First-principles data

| crystal | symmetry | system | method | remark | result |
|---|---|---|---|---|---|
| MgZnGaAl2 | I4mm | - | DFT (LDA) | - | density of states within about 0.4 eV of the Fermi level 0.237 states/eV per atom |
| Au2PdSn | No. 119 | - | DFT-PBEsol | - | density of states within about 0.4 eV of the Fermi level 0.449 states/eV per atom |
| LaPd4Zn | Cmmm | - | optPBE-vdW | - | density of states within about 0.4 eV of the Fermi level 0.381 states/eV per atom |
| ZrS | No. 129 | - | r²SCAN+rVV10 | - | density of states within about 0.4 eV of the Fermi level 0.569 states/eV per atom |
| La4IrSe2S | No. 10 | Se-site Cl (Cl_Se) (site 2 of 2), 1 in 8 | DFT-HSE06 | - | density of states within about 0.4 eV of the Fermi level 0.493 states/eV per atom |
| Y3FeAl3Si2 | No. 189 | Si-site Ga (Ga_Si), 1 in 6 | v2-sregTM | - | density of states within about 0.4 eV of the Fermi level 0.546 states/eV per atom |
| ScCoSn4 | No. 69 | Co-site Fe (Fe_Co), 1 in 4 | HSE12s | doubtful: the cell isn't fully relaxed | density of states within about 0.4 eV of the Fermi level 0.430 states/eV per atom; spin polarisation near the Fermi level 10.76 %; net spin moment of the cell 8.521 μB; largest spin moment on one atom 3.357 μB |
| NbW3S7Te | No. 156 | S-site P (P_S) (site 4 of 7), 1 in 21 | r²SCAN+D3(BJ)-ATM+SOC | - | density of states within about 0.4 eV of the Fermi level 0.329 states/eV per atom |
| Hf2GaN | R3m | neutral Ga vacancy, 28-atom cell | DFT-PBEsol | - | density of states within about 0.4 eV of the Fermi level 0.437 states/eV per atom |
| Rh3Cu | P-6m2 | neutral Rh-on-Cu antisite, 36-atom cell | r²SCAN+SOC | - | density of states within about 0.4 eV of the Fermi level 1.441 states/eV per atom |
| Ba3In2BiSb3 | No. 8 | - | DFT-r2SCAN | - | density of states within about 0.4 eV of the Fermi level 0.190 states/eV per atom; energy of mixing from Ba3In2Bi4 and Ba3In2Sb4 in the C2/m structure 0.453 meV/atom |
| Hf4C3O | No. 65 | C-site B (B_C) (site 1 of 2), 1 in 12 | DFT-HSE06 | - | density of states within about 0.4 eV of the Fermi level 0.187 states/eV per atom |